First-principles data

With GGA-PBEsol, we obtain for W3V2 (C2/m) (+3.6% uniaxial strain along [001]) a longest V bond length in the first coordination shell of 3.103 Å and a mean transverse strain ε_trans of -1.202 %. Calculations on VHf2NbC4 (Pmmm) (-3% biaxial strain in the (001) plane) with r2SCAN meta-GGA yield a longest V bond length in the first coordination shell of 2.197 Å and a relative change in the (001) interplanar spacing of 1.704 %. Calculations on TaVO4 (Cmmm) (+0.5% biaxial strain in the (100) plane) with GGA-PBE yield a longest V bond length in the first coordination shell of 2.070 Å and a relative change in the (100) interplanar spacing of -0.183 %. Calculations on ScVGe4 (F222) (-0.5% biaxial strain in the (010) plane) with GGA-PBE yield a longest V bond length in the first coordination shell of 2.924 Å and a relative change in the (010) interplanar spacing of 0.173 %. With r2SCAN meta-GGA, we obtain for VNb3O8 (Cmmm) (+2.4% uniaxial strain along [001]) a longest V bond length in the first coordination shell of 2.095 Å and a mean transverse strain ε_trans of -0.768 %. With PBE+D3(BJ), we obtain for V2Mo2S7Se (Pm) (-1% uniaxial strain along [001]) a longest V bond length in the first coordination shell of 2.348 Å and a mean transverse strain ε_trans of 0.053 %. With GGA-PBEsol, we obtain for ScZrTaV (Pmm2) (+0.75% biaxial strain in the (001) plane) a longest V bond length in the first coordination shell of 3.384 Å and a relative change in the (001) interplanar spacing of -0.744 %. Calculations on SnVS4 (C2/m) (+0.8% uniaxial strain along [001]) with PBE+D3(BJ) yield a longest V bond length in the first coordination shell of 2.398 Å and a mean transverse strain ε_trans of -0.309 %.